DFT-PBEsol run on ilmenite-type calcium metastannate, Ir at the Sn position, 1 in 8 finished: total spin magnetic moment of the cell = 1 Bohr magnetons, largest local spin magnetic moment μ_spin = 0.525 Bohr magnetons
DFT-PBEsol run on hexagonal lanthanum sesquioxide (#164), Si at the O position (6-fold site), 11.1% Si finished: total spin magnetic moment of the cell = 2 Bohr magnetons
r2SCAN+rVV10 run on Mg2Cd4SeTe5 (Pmm2), neutral Mg vacancy (site 1 of 2), 24-atom cell (remark: doubtful: the moment doesn't fit the electron count, so bands are partly filled on this k-mesh) finished: total spin magnetic moment of the cell = 1.752 Bohr magnetons, largest local spin magnetic moment μ_spin = 0.240 Bohr magnetons
DFT (r2SCAN) run on In4P3Sb (#160), neutral Sb vacancy defect, 32-atom cell (remark: doubtful) finished: total spin magnetic moment of the cell = 0.481 Bohr magnetons, largest local spin magnetic moment μ_spin = 0.045 Bohr magnetons
DFT-PBEsol run on Ag6SiSO8 (#141), Ru at the Ag position (4-fold site), 1 in 12 (remark: doubtful: the moment doesn't fit the electron count, so bands are partly filled on this k-mesh) finished: total spin magnetic moment of the cell = 3.563 Bohr magnetons, largest local spin magnetic moment μ_spin = 2.486 Bohr magnetons
r2SCAN+rVV10 run on Hf3Sn2S7Se3 (P3m1), As substituting for Se (site 3 of 3), 1 in 9 (remark: doubtful: the moment doesn't fit the electron count, so bands are partly filled on this k-mesh) finished: total spin magnetic moment of the cell = 0.750 Bohr magnetons, largest local spin magnetic moment μ_spin = 0.188 Bohr magnetons
hybrid DFT (HSE06) run on KRb3H4 (#221), neutral K vacancy defect, 32-atom cell (remark: doubtful) finished: total spin magnetic moment of the cell = 1 Bohr magnetons
r2SCAN+D3(BJ)-ATM run on K2ZrF6 (dipotassium hexafluorozirconate) (#15), O at the F position (5-fold site), 1 in 24 finished: total spin magnetic moment of the cell = 1 Bohr magnetons, largest local spin magnetic moment μ_spin = 0.849 Bohr magnetons
r2SCAN+D3(BJ) run on In2CdS2Se2 (#5), neutral In vacancy defect (site 1 of 2), 35-atom cell finished: total spin magnetic moment of the cell = 1 Bohr magnetons, largest local spin magnetic moment μ_spin = 0.179 Bohr magnetons
DFT-PBEsol run on wolframite-type magnesium molybdate, Ti at the Mo position, 1 in 4 finished: total spin magnetic moment of the cell = 2 Bohr magnetons, largest local spin magnetic moment μ_spin = 0.370 Bohr magnetons
hybrid DFT (HSE06) run on Cs2MoBr6 (Fm-3m), Al substituting for Mo, 1 in 4 finished: total spin magnetic moment of the cell = 5 Bohr magnetons, largest local spin magnetic moment μ_spin = 1.536 Bohr magnetons
hybrid DFT (HSE06) run on Pb6S5Te (#164), Bi at the S position (site 2 of 3), 1 in 15 (remark: doubtful) finished: total spin magnetic moment of the cell = 0.500 Bohr magnetons, largest local spin magnetic moment μ_spin = 0.062 Bohr magnetons
CAM-B3LYP run on Ga3InTe3Se (#156), As at the Se position, 1 in 4 (remark: doubtful) finished: total spin magnetic moment of the cell = 0.500 Bohr magnetons, largest local spin magnetic moment μ_spin = 0.128 Bohr magnetons
TASK run on filled skutterudite Ru4CeP12, neutral P vacancy defect, 34-atom cell finished: total spin magnetic moment of the cell = 1.056 Bohr magnetons, largest local spin magnetic moment μ_spin = 0.646 Bohr magnetons
DFT-PBEsol run on ZrHf3S2Se6 (#156), Br at the S position (site 1 of 2), 1 in 8 (remark: doubtful) finished: total spin magnetic moment of the cell = 0.000 Bohr magnetons, largest local spin magnetic moment μ_spin = 0.000 Bohr magnetons
AM05 run on K2MoO2S2 (potassium dioxodithiomolybdate) (#15), neutral native Mo interstitial, 28-atom cell finished: total spin magnetic moment of the cell = 2 Bohr magnetons, largest local spin magnetic moment μ_spin = 2.276 Bohr magnetons
LDA+U run on 2H-YCuO2 (P63/mmc), Br substituting for O, 1 in 16 finished: total spin magnetic moment of the cell = 0.999 Bohr magnetons, largest local spin magnetic moment μ_spin = 0.188 Bohr magnetons
DFT (r2SCAN) run on CoFCl, neutral Cl vacancy defect in a sheet, 36-atom cell (remark: doubtful: the cell isn't fully relaxed) finished: total spin magnetic moment of the cell = 35 Bohr magnetons, largest local spin magnetic moment μ_spin = 2.643 Bohr magnetons
DFT-PBEsol run on AlGa5In2P8 (#156), neutral Ga vacancy defect (site 4 of 5), 48-atom cell (remark: doubtful) finished: total spin magnetic moment of the cell = 0.125 Bohr magnetons, largest local spin magnetic moment μ_spin = 0.043 Bohr magnetons
DFT-PBEsol run on NiTeO2 (R-3m), N substituting for O, 1 in 16 (remark: doubtful) finished: total spin magnetic moment of the cell = 2.086 Bohr magnetons
rVV10 run on 8H-CdI2 (P3m1), S substituting for I (site 2 of 8), 1 in 24 finished: total spin magnetic moment of the cell = 1 Bohr magnetons, largest local spin magnetic moment μ_spin = 0.469 Bohr magnetons
PBEsol+U run on H3CuZnO3Cl (#11), neutral H vacancy defect (site 1 of 2), 36-atom cell finished: total spin magnetic moment of the cell = 3 Bohr magnetons, largest local spin magnetic moment μ_spin = 0.677 Bohr magnetons
DFT (r2SCAN) run on VNbO5 (#62), Hf at the vanadium position, 1 in 4 (remark: doubtful) finished: total spin magnetic moment of the cell = 1 Bohr magnetons
r2SCAN+D3(BJ) run on Al2B4N5P (#1), C at the N position (site 2 of 3), 1 in 15 finished: total spin magnetic moment of the cell = 1 Bohr magnetons, largest local spin magnetic moment μ_spin = 0.135 Bohr magnetons